crystal  space group  case  functional  remark  result
SrNi2Ge2  I4/mmm  at the r2SCAN equilibrium geometry  PBEsol + Boltzmann transport with a constant mean free path  the same calculation in r2SCAN missed its lab check  apparent carrier density 1/(e·abs(⟨RH⟩)) at 295 K 23.4 ×10²² cm⁻³; Hall-effect mobility at 295 K per nm of carrier mean free path 0.261 cm2/V·s
I  Immm  crystal structure from r²SCAN, cell edges a, b, c in order of increasing length  r²SCAN + Boltzmann transport with a constant mean free path  this method missed its lab check; without dispersion, so weakly bound layers or chains may lie too far apart; the lattice has imaginary phonons at 295 K in one or more functionals; so anisotropic that a polycrystal's value can lie far from the mean; numerically unsure, as it hardly conducts in one direction  apparent carrier density 1/(e·abs(⟨RH⟩)) at 295 K 1.23 ×10²² cm⁻³